Crystal & Symmetry & System & Functional & Result \\
\hline
Ag2 O3 Se1 & No. 14 & (010) face & r2SCAN+rVV10 & surface formation energy 0.61 J/m^2 \\
Mg1 Ni2 Pd5 & No. 123 & - & r2SCAN & V/N 14.1 Å^3/atom \\
B2 Mo2 O9 & No. 5 & - & r2SCAN & ρ_calc 3.46 g cm⁻³; energy relative to the most stable decomposition products 54 meV/atom; E_coh 5.98 eV atom⁻¹ \\
Bi1 Sb1 & No. 12 & - & r2SCAN+D4 & shear modulus μ 12 GPa; E 30 GPa \\